Formula, Symmetry, System, Theory, Mean lattice constant a (of the host's cell) [Å], Mean lattice constant c (of the host's cell) [Å]
AlN, P63mc, "ordered alloy with Y on 1 of 8 Al sites, wurtzite structure, neutral Al7YN8 cell of symmetry P3m1", RPBE, 3.240, 5.141